crystal  symmetry  system  functional  remark  result
CdZn₄Se₅  I-4m2  fixed PbZn₄Se₅ cell  optB88-vdW  -  orientationally averaged effective hole mass (harmonic average) 0.184 m₀
TeAsCl  P3m1  -  LDA  -  orientationally averaged effective hole mass (harmonic average) 0.909 m₀
K₂TaNbO₆  Cm  -  r²SCAN  doubtful  orientationally averaged effective hole mass (harmonic average) 1.548 m₀
C₂₆H₁₂Se₈  P-1  fixed C₂₆H₁₂S₈ cell  PBEsol+D3  doubtful  orientationally averaged effective hole mass (harmonic average) 0.832 m₀
Mg₂Zn₄S₅Te  P3  -  GLLB-SC  -  orientationally averaged effective hole mass (harmonic average) 0.495 m₀
C₅H₁₂O₄  I-4  under 6 GPa  LDA  -  orientationally averaged effective hole mass (harmonic average) 1.988 m₀
Ti₂SiGeO₈  Pmma  fixed Sn₂SiGeO₈ cell  GGA-PBEsol  -  orientationally averaged effective hole mass (harmonic average) 1.710 m₀
palmierite-type Ba₃Nb₂O₈  -  (0001) biaxial strain, ε = +1%  GGA-PBEsol  -  orientationally averaged effective hole mass (harmonic average) 1.609 m₀; energy relative to the unstrained structure 0.731 meV per atom; average of the two in-plane principal stresses (tension taken as positive) 0.921 GPa
SiC₂N₄  Pn-3m  (001) biaxial strain, ε = +3%  r²SCAN  doubtful  orientationally averaged effective hole mass (harmonic average) 0.885 m₀
RbYIn₂I₆  R3  -  GGA-PBEsol  -  orientationally averaged effective hole mass (harmonic average) 0.647 m₀
Cd₅OSe₄  I-4m2  -  GGA-PBEsol  doubtful: the gap is so narrow that the bands may be inverted  orientationally averaged effective hole mass (harmonic average) 0.085 m₀
Sr₄MgZnSb₄  Cm  +1.5% equibiaxial strain in (001), other strain components zero  r²SCAN  -  orientationally averaged effective hole mass (harmonic average) 0.362 m₀; energy relative to the unstrained structure 4.053 meV per atom; average of the two in-plane principal stresses (tension taken as positive) 1.343 GPa